According to revTPSS, SrPtSi2Ge [I4mm] (remark: doubtful: it includes the strain energy of another functional's geometry) has a formation energy of -0.69 eV/atom.

At the r²SCAN level, the Sc-Au compound ScAu [Pmma] shows a bulk modulus of 113 GPa.

At the EAM (force field) level, the Ta-Fe-Co compound Ta4FeCo [I422] shows a volume of 15.7 Å³/atom.

At the LAK level, CdNiSn2N4 (cadmium nickel tin nitride) [I-4] (1:1 superlattice) shows a volume of 14.9 Å³/atom.